Computed values

## CaF4Pd in No. 14
r²SCAN results
formation energy: -2.8 eV/atom

## CaCuDyTe3 in No. 11
r²SCAN+rVV10 results
formation energy: -1.3 eV/atom

## Tl-1212 Ba2Cu2O7TlY
r²SCAN+U results
formation energy: -2.1 eV/atom

## CuPd2Zr in No. 59
r²SCAN results
formation energy: -0.6 eV/atom

## LaO8Rh4 in No. 166
r²SCAN results
formation energy: -1.4 eV/atom

## Al3N3Ti4V2 in No. 15
r²SCAN results
formation energy: -1.2 eV/atom

## AlGaIr2Ti2 in No. 187
r²SCAN results
formation energy: -0.8 eV/atom

## AcF8Rb2Tl in No. 10
r²SCAN results
formation energy: -3.2 eV/atom